Simulation summary

non-crystalline Al2O3 with 7.2 surface OH groups per square nanometer, bis(ethylcyclopentadienyl)ruthenium adsorbed on a full inhibitor layer of bis(dimethylamino)dimethylsilane (bound by SiMe2(NMe2)2 + H* → SiC4H12N* + C2H7N; 1.8 per nm²), less one molecule per cell,, cell footprint 1.11 nm², gas pressure set to 10 Pa
functional: transition-state theory on HSE06-D3(BJ)//r2SCAN+rVV10
remark: not checked against measurements; one patch of a glass that a learned potential made; the slab has a lower form; with estimated vibrations
log10 of the equilibrium fractional coverage by the intact molecule at 250 °C, ignoring reactions: -2.9

amorphous SiO2 with 4.1 OH per nm², (cyclopentadienyl)tris(dimethylamido)hafnium adsorbed on a full inhibitor layer of 1,3-dimethylimidazol-2-ylidene (bound by IMe + H* → C5H9N2*; 0.7 per nm²), 1.45 nm² cell, gas at 10 Pa
functional: transition-state theory on rev-vdW-DF2//r2SCAN+rVV10
remark: not checked against measurements; one patch of a glass that a learned potential made; the slab has a lower form; with estimated vibrations
log10 of the equilibrium fractional coverage by the intact molecule at 250 °C, ignoring reactions: -11.8

bare W(110), tetrakis(dimethylamido)hafnium adsorbed on a full inhibitor layer of butanethiol (bound by BuSH → C4H9* + S* + ½ H2; 2.7 per nm²), less one molecule per cell,, 1.48 nm² cell, gas at 10 Pa
functional: transition-state theory on optB88-vdW//r2SCAN+rVV10
remark: not checked against measurements; the inhibitors move aside, over an unknown barrier; with estimated vibrations
log10 of the equilibrium fractional coverage by the intact molecule at 250 °C, ignoring reactions: -6.0

TiN(100) (clean surface), MoCl5 adsorbed on a full inhibitor layer of thiophene (bound by thiophene → C4H3S* + ½ H2; 3.9 per nm²), cell footprint 1.78 nm², gas pressure set to 10 Pa
functional: transition-state theory on rev-vdW-DF2//r2SCAN+rVV10
remark: not checked against measurements; with estimated vibrations
log10 of the equilibrium fractional coverage by the intact molecule at 400 °C, ignoring reactions: -0.2

bare Ru(0001), tricarbonyl(trimethylenemethane)ruthenium adsorbed on a full inhibitor layer of (dimethylamino)trimethylsilane (bound by SiMe3(NMe2) → SiC5H14N* + ½ H2; 1.9 per nm²), 1.57 nm² cell, gas at 10 Pa
functional: transition-state theory on rev-vdW-DF2//r2SCAN+rVV10
remark: not checked against measurements; it binds more strongly between the inhibitors; with estimated vibrations
log10 of the equilibrium fractional coverage by the intact molecule at 250 °C, ignoring reactions: -14.9

bare molybdenum(110), TaCl5 adsorbed on a full inhibitor layer of (dimethylamino)trimethylsilane (bound by SiMe3(NMe2) → SiC5H14N* + ½ H2; 2.0 per nm²), cell footprint 1.54 nm², gas pressure set to 10 Pa
functional: transition-state theory on optB88-vdW//r2SCAN+rVV10
remark: not checked against measurements; with estimated vibrations
log10 of the equilibrium fractional coverage by the intact molecule at 400 °C, ignoring reactions: -7.2

a-Si3N4 with 4.3 NH2/nm² and 4.3 NH/nm², methoxo(methyl)bis(methylcyclopentadienyl)hafnium adsorbed, cell footprint 1.16 nm², gas pressure set to 10 Pa
functional: transition-state theory on rev-vdW-DF2//r2SCAN+rVV10
remark: not checked against measurements; one patch of a glass that a learned potential made; the slab has a lower form
log10 of the equilibrium fractional coverage by the intact molecule at 250 °C, ignoring reactions: -7.9

bare copper(111), NH3 adsorbed on a full inhibitor layer of aniline (bound by aniline → C6H6N* + ½ H2; 5.4 per nm²), cell footprint 1.48 nm², gas pressure set to 10 Pa
functional: transition-state theory on r2SCAN+rVV10
remark: this method missed its lab check on layers' densities and losses; the reference surface relaxed to a lower form
log10 of the equilibrium fractional coverage by the intact molecule at 250 °C, ignoring reactions: -11.1